First-principles data

Calculations on TiRh in P2/m with r²SCAN yield an average Ti-site bond length (12 nearest neighbors) of 2.786 Å.